Computed values

Task: estimate the DD-PBE0 on r2SCAN geometries result for an added magnesium atom in densified amorphous SiO2 (charge +2, Fermi level at mid-gap, mean over cells' lowest sites) (remark: not checked against measurements; the glass is a bond-switching model).
Answer: solution energy (against a free Mg atom) -3.07 eV

Q: What does PBEsol on r2SCAN geometries give for a substitutional Co atom (CoIr) in cubic Ir [Fm-3m] (remark: not checked against measurements)?
A: The solution energy (against bulk Co) is 0.00 eV.

Q: What does PBEsol on rescaled r2SCAN geometries give for O trapped at a vacancy in Pd [Fm-3m] (O next to 3 Pd, including the vacancy's formation, O taken from H2O with release of H2) (remark: not checked against measurements; run without spin, though r2SCAN would give the crystal moments)?
A: The solution energy (without zero-point energy) is 3.84 eV and the solution energy (with zero-point energy from r2SCAN) is 3.62 eV.

Task: estimate the HSE06 on r2SCAN geometries result for an Fe atom dissolved interstitially in amorphous SiO2 (charge 0, mean over cells' lowest sites) (remark: not checked against measurements; a learned potential made the glass).
Answer: solution energy (against a free Fe atom) -0.88 eV

Task: estimate the optB86b-vdW on r2SCAN geometries result for Au on N's site in TiAlN2 [I41/amd] (an ordered alloy) (remark: not checked against measurements).
Answer: solution energy (against bulk Au and N2) 9.62 eV

Task: estimate the r2SCAN+rVV10 result for one H2 molecule in SiBCN glass (H atomic fraction 8%, model stoichiometry Si28B24N54C8H10) (at one cell's lowest site, centred 2.53 Å from the nearest atom of the undisturbed glass, closest contact H to H 2.51 Å) (remark: not checked against measurements; the glass is a bond-switching model; for the intact gas, which may also react with the glass).
Answer: solution energy (from the free gas, negative if bound) -0.16 eV and zero-point correction to the solution energy 0.05 eV

Q: What does r²SCAN give for Ag on Si's site in NiSi [Pnma] (rich limits set by the pure elements or spontaneous vacancies, ignoring other compounds) (remark: not checked against measurements)?
A: The solution energy (Ni-rich, Ag from bulk Ag) is 0.87 eV and the solution energy (Si-rich, Ag from bulk Ag) is 1.82 eV.

Task: estimate the PBEsol on r2SCAN geometries result for In on Si's site in TiSi2 [Fddd] (remark: not checked against measurements).
Answer: solution energy (against bulk In and bulk Si) 1.96 eV

Task: estimate the DD-PBE0 on r2SCAN geometries result for H-free amorphous silicon oxycarbide (9% C) with one extra Ca atom (charge 0, mean over cells' lowest sites) (remark: not checked against measurements; the glass is a bond-switching model).
Answer: solution energy (against a free Ca atom) -3.14 eV

Task: estimate the RPBE on rescaled r2SCAN geometries result for C trapped at a vacancy of Co in CoSi [P213] (C next to 2 Co and 4 Si, including the vacancy's formation, C taken from CH4 with release of H2, removed Co referred to the pure element) (remark: not checked against measurements).
Answer: solution energy (without zero-point energy) 6.22 eV and solution energy (with zero-point energy from r2SCAN) 5.67 eV

Q: What does RPBE on rescaled r2SCAN geometries give for P at an interstitial site (P_i) in cubic NiAl [Pm-3m] (most stable site, P taken from PH3 with release of H2) (remark: not checked against measurements)?
A: The solution energy (without zero-point energy) is 3.85 eV and the solution energy (with zero-point energy from r2SCAN) is 3.69 eV.

Task: estimate the PBEsol on rescaled r2SCAN geometries result for N at an interstitial site (N_i) in cubic W [Im-3m] (most stable site, N next to 6 W, N taken from N2 gas) (remark: the same calculation in r2SCAN missed its lab check on heats of solution).
Answer: solution energy (without zero-point energy) 1.15 eV and solution energy (with zero-point energy from r2SCAN) 1.18 eV

Task: estimate the r2SCAN on r2SCAN+rVV10 geometries result for one Ar atom in glassy GeS2 (at one cell's lowest site, centred 3.58 Å from the nearest atom of the undisturbed glass, closest contact Ar to S 3.61 Å) (remark: not checked against measurements; a learned potential made the glass).
Answer: solution energy (from the free gas, negative if bound) -0.08 eV

Task: estimate the PBEsol on r2SCAN geometries result for an extra Mg atom in fluorosilicate glass (SiOF) with 7% F (charge +1, Fermi level at mid-gap, mean over cells' lowest sites) (remark: not checked against measurements; the glass is a bond-switching model).
Answer: solution energy (against bulk Mg) 0.74 eV and solution energy (against a free Mg atom) -0.98 eV

Task: estimate the optB86b-vdW on r2SCAN geometries result for nitrogen-site gold in tungsten mononitride (WN) [#221] (chemical-potential range limited by precipitation of the pure elements or by vacancies forming spontaneously, without other compounds as competing phases) (remark: not checked against measurements).
Answer: solution energy (W-rich, Au from bulk Au) 4.37 eV and solution energy (N-rich, Au from bulk Au) 5.45 eV

Task: estimate the r²SCAN result for Cu substituting for P (CuP) in hexagonal MoP [P-6m2] (rich limits set by the pure elements or spontaneous vacancies, ignoring other compounds) (remark: not checked against measurements).
Answer: solution energy (Mo-rich, Cu from bulk Cu) 1.29 eV and solution energy (P-rich, Cu from bulk Cu) 2.71 eV

Task: estimate the HSE06 on r2SCAN geometries result for an excess Rh atom dissolved in fluorosilicate glass (SiOF) at 7% F (charge +1, Fermi level at mid-gap, mean over cells' lowest sites) (remark: not checked against measurements; the glass is a bond-switching model).
Answer: solution energy (against a free Rh atom) -1.52 eV

Task: estimate the r2SCAN on r2SCAN+rVV10 geometries result for one Kr atom in methylated silica glass (SiCOH) with three Si atoms for every two methyl groups (simulation cell Si27C18O45H54) (at one cell's lowest site, centred 3.06 Å from the nearest atom of the undisturbed glass, closest contact Kr to H 3.27 Å) (remark: not checked against measurements; the glass is a bond-switching model).
Answer: solution energy (from the free gas, negative if bound) -0.03 eV

Q: What does r2SCAN+rVV10 on rescaled r2SCAN geometries give for interstitial F in TaSi2 [P6222] (most stable site, F taken from F2 gas) (remark: not checked against measurements)?
A: The solution energy (without zero-point energy) is 0.85 eV and the solution energy (with zero-point energy from r2SCAN) is 0.89 eV.

Q: What does rev-vdW-DF2 on r2SCAN+rVV10 geometries give for one Kr atom in amorphous Si3N4 (at one cell's lowest site, centred 2.64 Å from the nearest atom of the undisturbed glass, closest contact Kr to N 2.82 Å) (remark: not checked against measurements; a learned potential made the glass)?
A: The solution energy (from the free gas, negative if bound) is 1.66 eV.

Task: estimate the r²SCAN result for the V_Ta–Cl complex in cubic TaC [Fm-3m] (Cl next to 5 Ta and 9 C, host C displaced off the lattice sites, including the vacancy's formation, Cl taken from HCl with release of H2, removed Ta referred to the pure element) (remark: not checked against measurements).
Answer: solution energy (without zero-point energy) 8.04 eV and solution energy (with zero-point energy) 8.04 eV

Task: estimate the r2SCAN on r2SCAN+rVV10 geometries result for one CO molecule in SiOCN glass (H atomic fraction 11%, model stoichiometry Si40O40N18C10H14) (at one cell's lowest site, centred 2.73 Å from the nearest atom of the undisturbed glass, closest contact O to H 2.47 Å) (remark: not checked against measurements; the glass is a bond-switching model; for the intact gas, which may also react with the glass).
Answer: solution energy (from the free gas, negative if bound) -0.14 eV

Q: What does r2SCAN+rVV10 give for one Xe atom in SiO2 in a low-density amorphous state (at one cell's lowest site, centred 3.7 Å from the nearest atom of the undisturbed glass, closest contact Xe to O 3.71 Å) (remark: not checked against measurements; the glass is a bond-switching model)?
A: The solution energy (from the free gas, negative if bound) is -0.37 eV and the zero-point correction to the solution energy is 0.00 eV.

Q: What does PBEsol on r2SCAN geometries give for Ru interstitial in hydrogenated amorphous silicon (a-Si:H, 10 at.% H) (charge +1, Fermi level at mid-gap, mean over cells' lowest sites) (remark: not checked against measurements; a learned potential made the glass; an electronic state is unsure; charge or spin leaves the guest in some cells; the glass settled further in some cells)?
A: The solution energy (against bulk Ru) is -0.31 eV and the solution energy (against a free Ru atom) is -8.08 eV.

Task: estimate the r2SCAN+rVV10 on r2SCAN geometries result for an excess Bi atom dissolved in fluorosilicate glass (SiOF) at 7% F (charge 0, mean over cells' lowest sites) (remark: not checked against measurements; the glass is a bond-switching model).
Answer: solution energy (against bulk Bi) 2.29 eV and solution energy (against a free Bi atom) -0.25 eV

Q: What does PBEsol on r2SCAN geometries give for an extra Rh atom in amorphous Ru72B28 (relaxed from the largest voids, mean over sites) (remark: not checked against measurements; a learned potential made the glass)?
A: The solution energy (against bulk Rh) is 0.78 eV.

Q: What does r2SCAN+rVV10 on rescaled r2SCAN geometries give for interstitial H in PtAl2 [Fm-3m] (most stable site, H next to 1 Pt, H taken from H2 gas) (remark: not checked against measurements)?
A: The solution energy (without zero-point energy) is 0.64 eV and the solution energy (with zero-point energy from r2SCAN) is 0.66 eV.

Q: What does r²SCAN give for the V_Al–O complex in tetragonal TiAl3 [I4/mmm] (the lowest of the inequivalent Al sites, O next to 2 Al and 2 Ti, including the vacancy's formation, O taken from O2 gas, removed Al referred to the pure element) (remark: not checked against measurements)?
A: The solution energy (without zero-point energy) is -1.07 eV and the solution energy (with zero-point energy) is -1.05 eV.

Q: What does r2SCAN+rVV10 on rescaled r2SCAN geometries give for the V_Al–B complex in hexagonal Ti2AlC [P63/mmc] (B next to 4 Al and 4 Ti, including the vacancy's formation, B taken from B2H6 with release of H2, removed Al referred to the pure element) (remark: not checked against measurements)?
A: The solution energy (without zero-point energy) is 2.42 eV and the solution energy (with zero-point energy from r2SCAN) is 2.02 eV.

Q: What does HSE06 on r2SCAN geometries give for an excess Ba atom dissolved in fluorosilicate glass (SiOF) at 7% F (charge 0, mean over cells' lowest sites) (remark: not checked against measurements; the glass is a bond-switching model)?
A: The solution energy (against a free Ba atom) is -2.46 eV.

Q: What does HSE06 on r2SCAN geometries give for an extra Ni atom in amorphous CaMgSi2O6 (charge +2, Fermi level at mid-gap, mean over cells' lowest sites) (remark: not checked against measurements; a learned potential made the glass)?
A: The solution energy (against a free Ni atom) is -3.10 eV.

Task: estimate the RPBE on rescaled r2SCAN geometries result for H at an interstitial site (H_i) in cubic Mo3Al [Pm-3n] (most stable site, H taken from H2 gas) (remark: not checked against measurements).
Answer: solution energy (without zero-point energy) 0.59 eV and solution energy (with zero-point energy from r2SCAN) 0.68 eV